AgMgGaF6 in P-31c, electrons by r²SCAN + SOC => absolute Seebeck coefficient S(T = 300 K) at doping level N = 1e+18 cm⁻³ -412 μV K⁻¹, absolute Seebeck coefficient S(T = 300 K) at doping level N = 1e+19 cm⁻³ -219 μV K⁻¹, absolute Seebeck coefficient S(T = 300 K) at doping level N = 1e+20 cm⁻³ -70 μV K⁻¹
Ni4GeSi3 in P2_1/m, at a temperature of 600 K by DFT (r2SCAN) => wavenumber below which vibrational modes carry 50% of the heat current 73 cm-1, wavenumber below which vibrational modes carry 90% of the heat current 152 cm-1
Ba2Ta6O15(TeO3)2 in C2/m by DFT (r2SCAN) (remark: without LO-TO splitting) => highest-frequency Γ mode without LO–TO splitting 986 cm-1
BaAuTeF in P4/nmm by hybrid DFT (HSE06) => ε_inf 6.90, refr. index 2.63, double refraction 0.573, reflectivity below the band gap 0.201, electronic polarizability 15.1 Å³ per formula unit
huntite-type yttrium gallium borate by DFT (r2SCAN) => maximum polar LO phonon wavenumber 1442 cm-1
Hf2FePdSb2 in I-42d, hole transport by r²SCAN + SOC (remark: The undoped crystal's own electrons and holes change the coefficient by 10 μV/K or more up to 10¹⁹ per cm³ at 900 K, and the second set's often at heavier doping and lower temperature too. Those values hang on the gap, and on giving electrons and holes the same relaxation time. HSE06 gives these bands a gap of 1.20 eV) => absolute Seebeck coefficient S(T = 900 K) at doping level N = 1e+18 cm⁻³ 44 μV K⁻¹, absolute Seebeck coefficient S(T = 900 K) at doping level N = 1e+19 cm⁻³ 574 μV K⁻¹, absolute Seebeck coefficient S(T = 900 K) at doping level N = 1e+20 cm⁻³ 442 μV K⁻¹, absolute Seebeck coefficient S(T = 900 K) at doping level N = 1e+21 cm⁻³ 247 μV K⁻¹
MgZnTeSe in R3m by r²SCAN+rVV10 and r²SCAN => maximum thickness-shear-mode (TSM) coupling coefficient k² 0.8 %, highest transverse thin-film piezoelectric coefficient e31,f 0.14 C/m2, energy-harvesting figure of merit FOM_max 0.3 GPa
In6ReO12 in R-3 by r²SCAN and HSE06 => ε_inf 4.77, ε0 − ε∞ 22.4, refr. index 2.18, double refraction 0.065, reflectivity below the band gap 0.138, electronic polarizability 31.1 Å³ per formula unit
NdBi2O4I in P4/mmm, at a temperature of 600 K by DFT (r2SCAN) => phonon thermal conductivity along the a axis 3.4 W/mK, lattice thermal conductivity κl in the b direction 3.4 W/mK, c-axis lattice thermal conductivity 0.80 W/mK
CuPt-ordered In2AsP in R3m by HSE06 + SOC => intrinsic carrier concentration at 600 K 4.2e+15 cm^-3, intrinsic carrier concentration at 900 K 1e+17 cm^-3
tribarium tungstate (Ba3WO6) in P-1, at a temperature of 300 K by DFT (r2SCAN) => Λ_median of heat-carrying phonons 6.9 nm, median group speed of heat-conducting phonon modes 2.1 km/s, median heat-carrier lifetime 3.3 ps
Ca2Hf7O16 in R-3 by DFT (r2SCAN) => wavenumber of the most intense infrared band 296 cm-1, intensity of the strongest infrared line 5643 km/mol, ΣI_IR 24797 km/mol, maximum polar LO phonon wavenumber 745 cm-1
calcium pyroantimonate (Ca2Sb2O7) in Fd-3m by DFT (r2SCAN) => maximum polar LO phonon wavenumber 780 cm-1
AgZnAsS3 in Cc by DFT (r2SCAN) (remark: signs depend on the cell's orientation) => piezoelectric modulus d31 -1.0 pC/N, piezoelectric modulus d32 2.3 pC/N, piezoelectric modulus d33 6.0 pC/N, piezoelectric modulus d35 4.8 pC/N
Ca5MgS6 in C2/m by DFT (r2SCAN) => maximum polar LO phonon wavenumber 362 cm-1
AgCd2GaSe4 in I-42m by r²SCAN and r²SCAN+rVV10 => ordinary refractive index 2.662, n (E ∥ c) 2.645
Ca5SeS4 in C2/m, hole transport by r²SCAN + SOC => absolute Seebeck coefficient S(T = 900 K) at doping level N = 1e+18 cm⁻³ 676 μV K⁻¹, absolute Seebeck coefficient S(T = 900 K) at doping level N = 1e+19 cm⁻³ 479 μV K⁻¹, absolute Seebeck coefficient S(T = 900 K) at doping level N = 1e+20 cm⁻³ 287 μV K⁻¹, absolute Seebeck coefficient S(T = 900 K) at doping level N = 1e+21 cm⁻³ 127 μV K⁻¹
AgFe(CO3)2 in R-3, at 600 K by r²SCAN+U => wavenumber below which vibrational modes carry 50% of the heat current 57 cm-1, wavenumber below which vibrational modes carry 90% of the heat current 205 cm-1
ScV(PO4)2 in C2/m, at a temperature of 600 K by r²SCAN+U => 50% quantile of the κL-weighted phonon frequency distribution for a 100 nm grain size 115 cm-1, 90% quantile of the κL-weighted phonon frequency distribution for a 100 nm grain size 321 cm-1
CuTaF6 in R-3, conduction electrons by HSE06 + SOC (remark: The electrons are so heavy that they may hop rather than move in bands, which the calculation assumes) => highest power factor normalised by the relaxation time at 300 K 12 ×10¹⁰ W/(m K² s), highest power factor normalised by the relaxation time at 600 K 10 ×10¹⁰ W/(m K² s), highest power factor normalised by the relaxation time at 900 K 8.2 ×10¹⁰ W/(m K² s)
Y2Ag2Te3Se in Cm, at a temperature of 300 K by r²SCAN+rVV10 => 50% quantile of the κL-weighted phonon frequency distribution for a 100 nm grain size 32 cm-1, 90% quantile of the κL-weighted phonon frequency distribution for a 100 nm grain size 150 cm-1
AgCu2PSe4 in I-42m, hole transport by HSE06 + SOC => highest power factor normalised by the relaxation time at 300 K 21 ×10¹⁰ W/(m K² s), highest power factor normalised by the relaxation time at 600 K 54 ×10¹⁰ W/(m K² s), highest power factor normalised by the relaxation time at 900 K 75 ×10¹⁰ W/(m K² s)
Ca4Mg4Fe3H22 in P-43m, conduction electrons by r²SCAN + SOC => (PF/τ)_max (300 K, abs(S) ≥ 100 μV/K) 4.1 ×10¹⁰ W/(m K² s)
CaIn2O4 in Pnma by DFT (r2SCAN) => maximum polar LO phonon wavenumber 660 cm-1